{"formula": "Si(100)-(2×1), with one Cl on each dimer atom", "case": "recoil ejection of SiCl from the surface, kick 25° from the outward normal at a random open azimuth to the group SiCl as a whole, which has 3 Si-Si bonds to the surface and whose Si lies 1.94 Å below the highest atom, 1.18 nm² cell at 0 K, one trajectory after a recoil of 9.442 eV", "xc": "r2SCAN molecular dynamics", "greatest force pulling the SiCl back [eV/Å]": 4.50, "rise of the SiCl at the greatest force [Å]": 0.990, "angle of its flight from the normal (as the SiCl comes clear) [degrees]": 39, "kinetic energy of its lateral motion (as the SiCl comes clear) [eV]": 0.35, "kinetic energy of its rotation and vibration (as the SiCl comes clear) [eV]": 0.52, "kinetic energy of the slab (as the SiCl comes clear) [eV]": 0.75}